Calculated properties

amorphous GeSe, reaction Ge-Se + H2 → Ge-H + H-Se of one molecule with one Ge-Se bond, at one 2.53 Å bond picked for a low transition state, with the attacked Ge bonded to 2 Se and 1 Ge, and the leaving Se to 2 Ge at an angle of 99° to the bond, with the molecule beside it, before it reacts; r2SCAN+rVV10 (remark: a learned potential made the glass); internuclear distance r between the attacked germanium and the leaving selenium: 2.54 angstrom; Ge–H attack distance (target atom to the attacking atom of the molecule): 5.47 angstrom; distance d(H–H) between the molecule's attacking atom and the atom being transferred: 0.75 angstrom; distance between the leaving Se and the transferred H: 3.70 angstrom